At the r2SCAN meta-GGA level, the (110) surface plane of chalcopyrite CdP2Sn (6.3 Å film) shows a ⟨dNN⟩ of 2.491 Å, an extent of the slab's atomic coordinates along the surface normal of 4.852 Å and a minimum atomic pair distance r_min of 2.410 Å.
According to DFT-LDA, the (11-20) surface plane of 9R-SZn (7.5 Å film) has a ⟨dNN⟩ of 2.241 Å, an extent of the slab's atomic coordinates along the surface normal of 5.973 Å and a minimum atomic pair distance r_min of 2.217 Å.